Q: What does HSE06-D3(BJ)//r²SCAN+rVV10 with a ωB97M-V cluster correction give for the etch step (*Ge)SiCl3 + Cl(g) → *Ge• + SiCl4(g) (Cl• breaking the last Si-Ge back bond, from the Si side; once the site has reacted with 2 Cl2; Ge in place of two of the site's Si neighbours) on Si(100)-(2×1), with one Cl on each dimer atom (1.18 nm² cell) (remark: r2SCAN+rVV10 missed its lab check on barriers; includes the strain of a crowded layer; semilocal DFT tends to lower or remove radicals' barriers)?
A: The reaction barrier with respect to the adsorbed reactant is 0.62 eV.

Task: estimate the HSE06-D3(BJ)//r²SCAN+rVV10 result for the reaction O-H* + AlEt3 → O-AlEt2* + C2H6 (first ligand exchange) on α-cristobalite SiO2(101) with 4.9 single silanols per nm² (1.63 nm² cell) (remark: r2SCAN+rVV10 missed its lab check on barriers).
Answer: activation energy with respect to the adsorbed reactant 0.56 eV, apparent barrier referenced to separated reactants -0.80 eV and ΔE‡_rev (adsorbed products) 1.72 eV